Simulation summary

CH3CH(CH3)NC(CH)NCH(CH3)CH3(ads) on CoSi2(110) with Co/Si termination was studied in rev-vdW-DF2, where its r_max(C–C), adsorbate-internal bonds equals 1.52 Å and its maximum C-N bond length within the adsorbate equals 1.54 Å.